Calculations on the reaction O-H* + Ru(EtCp)(dmpd) → O-Ru(dmpd)* + EtCpH (Ru(EtCp)(dmpd) = (2,4-dimethylpentadienyl)(ethylcyclopentadienyl)ruthenium) on amorphous Al2O3 with 7.2 OH per nm² (1.11 nm² cell, gas at 10 Pa) with transition-state theory on ωB97M-V//r²SCAN+rVV10 (remark: r2SCAN+rVV10 missed its lab check on sticking probabilities; crowded by its periodic images; one patch of a glass that a learned potential made; the slab has a lower form; with estimated vibrations) yield a log10 of the surface reaction rate constant relative to the adsorbed state, k in s⁻¹, T = 250 °C of -9.6. With transition-state theory on optB88-vdW//r²SCAN+rVV10, we obtain for the reaction Hf(OtBu)4 → Hf(OtBu)3* + OtBu* (Hf(OtBu)4 = tetrakis(tert-butoxo)hafnium) at a full inhibitor layer of butanal (bound by butanal → C4H7O* + ½ H2; 4.0 per nm²), less one molecule per cell, on clean tungsten (110) surface (1.48 nm² cell, gas at 10 Pa) (remark: not checked against measurements; from a constrained structure, not a true saddle; with estimated vibrations) a log10 of the surface reaction rate constant relative to the adsorbed state, k in s⁻¹, T = 250 °C of -20.1.